First-principles data

We ran DFT-PBEsol on a Rh3MnSc2(100) slab (space group Cmmm, orthorhombic) (slab thickness = 6.5 Å) and found that its work function φ is 4.3 eV.
We ran PET-OMat-S (machine-learned potential) on AlZnMg3 (space group C2/m, monoclinic) and found that its atomic volume is 20 Å³/atom.
When a two-dimensional (2D) nanosheet of MoZrTi2Te8 (space group P2/m, monoclinic) (2-layer-thick film) is calculated with DFT-HSE06 (remark: not the ground state), the DOS near E_F (about ±0.2 eV) is 0.216 states/eV per atom and the maximum site-projected spin moment is 2.123 Bohr magnetons.
When BeIn2GeN4 (space group I-42m) is calculated with DFT-HSE06, the effective mass of electrons is 0.18 m_0.
We ran MS-B86bl on Se-site C (next to 1 Ti and 2 Zr) in TiZrSe4 (space group P2/m, monoclinic) (1-in-16 replacement) (remark: doubtful: it includes the strain energy of another functional's geometry) and found that its substitution energy is 4.0 eV.
We ran DFT-r2SCAN on Si-site Ga (site 1 of 2) in ZnMgSiO4 (space group Cm, monoclinic) (1-in-4 replacement) and found that its unit cell dimension a is 10.25 Å, its lattice parameter b is 6.001 Å, its length of lattice vector c is 7.066 Å, its average nearest-neighbor distance at the 4-coordinate dopant site is 1.864 Å and its ΔV/V (per-atom volumes) is 2.552 %.
When BiGaCo2Nb2 (space group I-42d, tetragonal) is calculated with HISS, the computed widest band gap in the vicinity of the Fermi level is 1.400 eV and the computed energy separation between the highest filled and lowest empty states is 1.400 eV.
When an InTi3N(100) slab (space group C2/m, monoclinic) (slab thickness = 4.4 Å) is calculated with WC (remark: doubtful: it includes the strain energy of another functional's geometry), the specific surface energy is 1.8 J/m^2.
When K-site Rb in In2KClBr2 (space group I4/mmm, tetragonal) (1-in-5 replacement) is calculated with DFT-PBEsol, the median of the optical transition energies is 4.301 eV.
We ran optB86b-vdW on a neutral vacant Nb site in Rh3NbTi2 (space group P4/mmm, tetragonal) (24-atom simulation cell, with respect to the elemental phases) (remark: doubtful: it includes the strain energy of another functional's geometry) and found that its defect formation energy is 2.3 eV.
When a neutral Si vacancy in BaCuSi2O6 (space group I4/mmm) (40-atom cell) is calculated with r2SCAN+D4, the total magnetization of the cell is 0.000 Bohr magnetons and the maximum site-projected spin moment is 0.170 Bohr magnetons.
When In-site Hg in In2Hf (space group P4/mmm, tetragonal) (1-in-16 replacement) is calculated with DFT-r2SCAN, the substitution energy is 0.4 eV.
When a neutral vacant O site (next to 4 Ca and 2 Sr) in CaSrO2 (space group P4/mmm, tetragonal) (32-atom simulation cell, with respect to the elemental phases) is calculated with MACE-MPA-0+D3(BJ) (machine-learned potential), the defect formation energy is 6.3 eV.
We ran r2SCAN+SOC on Hf-site Ti in hafnium diantimonide (space group I4/mcm, tetragonal) (1-in-8 replacement) and found that its DOS near E_F (about ±0.4 eV) is 0.299 states/eV per atom.
We ran DFT-PBEsol on a neutral Sr interstitial in SrScSb (space group P4/nmm) (24-atom cell, from the pure elements) and found that its defect formation energy is 2.8 eV.
We ran DFT-r2SCAN on a GaNi2La2(100) slab (space group Cmmm, orthorhombic) (slab thickness = 3.9 Å) and found that its work function φ is 2.5 eV.
When a neutral F self-interstitial in elpasolite CrNaK2F6 (30-atom host supercell) is calculated with DFT-PBEsol, the computed energy separation between the highest filled and lowest empty states is 0.360 eV.
When the (11-20) surface of Cd5SSeTe3 (space group R3m) (8.9 Å film) is calculated with SCAN+rVV10 (remark: doubtful: it includes the strain energy of another functional's geometry), the specific surface energy is 0.3 J/m^2.
When a neutral vacant Hf site in NbTaHf2C4 (space group R-3m, rhombohedral) (32-atom simulation cell, with respect to the elemental phases) is calculated with SOGGA11 (remark: doubtful: it includes the strain energy of another functional's geometry), the defect formation energy is 7.0 eV.
When Hf-site Lu in cotunnite hafnium oxide (1-in-8 replacement) is calculated with SOGGA11 (remark: doubtful), the substitution energy is 3.1 eV.
When a Bi2NiAu(10-10) slab (space group P-3m1, trigonal) (slab thickness = 3.8 Å) is calculated with DFT-r2SCAN, the specific surface energy is 0.4 J/m^2.
We ran DFT-PBEsol on a strontium lanthanum gallate(100) slab (space group I4mm, tetragonal) (slab thickness = 9.6 Å) and found that its specific surface energy is 1.1 J/m^2.
When Si-site Ge in Cu4Nb5Si4 (space group I4/m, tetragonal) (1-in-12 replacement) is calculated with r2SCAN+SOC (remark: doubtful: it includes the strain energy of another functional's geometry), the substitution energy is 0.5 eV.
We ran HISS+SOC on an AlPd2Zr2Sb(110) slab (space group I-42d, tetragonal) (slab thickness = 6.6 Å) (remark: doubtful: it includes the strain energy of another functional's geometry) and found that its specific surface energy is 1.9 J/m^2.